PBEsol (partly with r2SCAN force constants) + T-matrix gives B_i in ZB GaAs (defect charge of +1) (remark: not checked against measurements; the defect's scattering is probably a little low; a charged defect's resonance can depend on the cell's size; from a small supercell, whose images affect the defect strongly) a lowest resonant phonon-scattering frequency (sharp or broad, from the scattering phase shifts) of 1.5 THz.

r2SCAN + T-matrix predicts that Cu_i in B4 ZnO (defect charge of +1) (remark: not checked against measurements; the defect's scattering is probably a little low; a charged defect's resonance can depend on the cell's size) has a lowest resonant phonon-scattering frequency (sharp or broad, from the scattering phase shifts) of 1.6 THz.

HSE06 (partly with r2SCAN force constants) + T-matrix predicts that O on Ge's site in diamond-cubic Ge [Fd-3m] (charge -1, 1 unpaired electron, O relaxed off the site, like an interstitial beside a vacancy) (remark: not checked against measurements; leaves out scattering by the defect's spin or reorientation; from a small supercell, whose images affect the defect strongly; rough, as an atom is too loosely held to be harmonic) has a lowest resonant phonon-scattering frequency (sharp or broad, from the scattering phase shifts) of 1.5 THz.

r2SCAN + T-matrix predicts that Ge_C in zinc blende SiC (net charge: +2, number of unpaired electrons: 2) (remark: not checked against measurements; the defect's scattering is probably a little low; a charged defect's resonance can depend on the cell's size; leaves out scattering by the defect's spin or reorientation; rough, as its electronic state depends on the k-points) has a lowest resonant phonon-scattering frequency (sharp or broad, from the scattering phase shifts) of 4.7 THz.

HSE06 (partly with r2SCAN force constants) + T-matrix predicts that Si_N in wurtzite GaN [P6_3mc] (charge state q = 0, spin S = 1/2) (remark: not checked against measurements; leaves out scattering by the defect's spin or reorientation; the change in the bonds probably reaches beyond the atoms calculated; from a small supercell, whose images affect the defect strongly) has a lowest resonant phonon-scattering frequency (sharp or broad, from the scattering phase shifts) of 2.9 THz.

HSE06 (partly with r2SCAN force constants) + T-matrix predicts that Au on Al's site in wurtzite AlN [P63mc] (charge +1, 3 unpaired electrons) (remark: not checked against measurements; the defect's scattering is probably a little low; a charged defect's resonance can depend on the cell's size; leaves out scattering by the defect's spin or reorientation; from a small supercell, whose images affect the defect strongly) has a lowest resonant phonon-scattering frequency (sharp or broad, from the scattering phase shifts) of 2.4 THz.

r2SCAN + T-matrix predicts that Cr_i in diamond cubic Si [Fd-3m] (net charge: +1, number of unpaired electrons: 5) (remark: not checked against measurements; leaves out scattering by the defect's spin or reorientation) has a lowest resonant phonon-scattering frequency (sharp or broad, from the scattering phase shifts) of 6.8 THz.

PBEsol (partly with r2SCAN force constants) + T-matrix predicts that Au_Si in beta-Si3N4 [P6_3/m] (q = -3, Au displaced from the lattice site after relaxation) (remark: not checked against measurements; the defect's scattering is probably a little low; a charged defect's resonance can depend on the cell's size; this method makes the pure crystal's conductivity far too high) has a lowest resonant phonon-scattering frequency (sharp or broad, from the scattering phase shifts) of 2.1 THz.

r2SCAN + T-matrix gives Pt on Si's site in zinc-blende GeSi [F-43m] (ordered model, neutral) (remark: not checked against measurements; rough, as its electronic state depends on the k-points; the real, disordered material conducts heat much less well; rough, as an atom is too loosely held to be harmonic) a lowest resonant phonon-scattering frequency (sharp or broad, from the scattering phase shifts) of 0.43 THz.

PBEsol (partly with r2SCAN force constants) + T-matrix predicts that the antimony monovacancy (V_Sb) in zinc blende AlSb (defect charge of +3) (remark: not checked against measurements; the defect's scattering is probably a little low; a charged defect's resonance can depend on the cell's size; a lower structure may have been missed; this charge state may not be the stable one) has a lowest resonant phonon-scattering frequency (sharp or broad, from the scattering phase shifts) of 3.3 THz.

HSE06 (partly with r2SCAN force constants) + T-matrix gives P_i in monoclinic HfO2 [P2_1/c] (defect charge of +3) (remark: not checked against measurements; the defect's scattering is probably a little low; a charged defect's resonance can depend on the cell's size; the host's anharmonic force constants fit less well than usual) a lowest resonant phonon-scattering frequency (sharp or broad, from the scattering phase shifts) of 4.5 THz.

r2SCAN + T-matrix gives Cu_i in zinc blende AlAs (defect charge of +1) (remark: not checked against measurements; the defect's scattering is probably a little low; a charged defect's resonance can depend on the cell's size) a lowest resonant phonon-scattering frequency (sharp or broad, from the scattering phase shifts) of 1.7 THz.

HSE06 (partly with r2SCAN force constants) + T-matrix predicts that Fe on Al's site in α-Al2O3 [R-3c] (charge +1, 2 unpaired electrons) (remark: not checked against measurements; the defect's scattering is probably a little low; a charged defect's resonance can depend on the cell's size; leaves out scattering by the defect's spin or reorientation; the change in the bonds probably reaches beyond the atoms calculated) has a lowest resonant phonon-scattering frequency (sharp or broad, from the scattering phase shifts) of 8.6 THz.

HSE06 (partly with r2SCAN force constants) + T-matrix predicts that Rh_In in ZnInGaO4 [R3m] (ordered approximant, zero net defect charge) (remark: not checked against measurements; the real, disordered material conducts heat much less well) has a lowest resonant phonon-scattering frequency (sharp or broad, from the scattering phase shifts) of 4.1 THz.

r2SCAN + T-matrix gives F_Se in cubic ZnSe (q = +1, F displaced from the lattice site after relaxation) (remark: not checked against measurements; the defect's scattering is probably a little low; a charged defect's resonance can depend on the cell's size; rough, as a distortion around the defect is nearly unstable) a lowest resonant phonon-scattering frequency (sharp or broad, from the scattering phase shifts) of 1.3 THz.

r2SCAN + T-matrix predicts that Cl_N in BN [F-43m] (zero net charge) (remark: not checked against measurements) has a lowest resonant phonon-scattering frequency (sharp or broad, from the scattering phase shifts) of 11 THz.

PBEsol (partly with r2SCAN force constants) + T-matrix predicts that P_B in cubic BAs (zero net charge) (remark: not checked against measurements; rough, as its electronic state depends on the k-points; the force constants are rough) has a lowest resonant phonon-scattering frequency (sharp or broad, from the scattering phase shifts) of 2.3 THz.

r2SCAN + T-matrix predicts that Fe_i in diamond (C) (defect charge of -2) (remark: not checked against measurements) has a lowest resonant phonon-scattering frequency (sharp or broad, from the scattering phase shifts) of 8.2 THz.

HSE06 (partly with r2SCAN force constants) + T-matrix predicts that Nb_Sn in rutile SnO2 (defect charge of +1) (remark: not checked against measurements; the defect's scattering is probably a little low; a charged defect's resonance can depend on the cell's size; the change in the bonds probably reaches beyond the atoms calculated) has a lowest resonant phonon-scattering frequency (sharp or broad, from the scattering phase shifts) of 2.7 THz.

r2SCAN + T-matrix gives F_i in zinc blende InAs (defect charge of -1) (remark: not checked against measurements; the defect's scattering is probably a little low; a charged defect's resonance can depend on the cell's size; the host's gap nearly or wholly closes in this functional) a lowest resonant phonon-scattering frequency (sharp or broad, from the scattering phase shifts) of 1.5 THz.

r2SCAN + T-matrix predicts that C_i in periclase (MgO) (neutral defect with 2 unpaired electrons) (remark: not checked against measurements; leaves out scattering by the defect's spin or reorientation) has a lowest resonant phonon-scattering frequency (sharp or broad, from the scattering phase shifts) of 5.1 THz.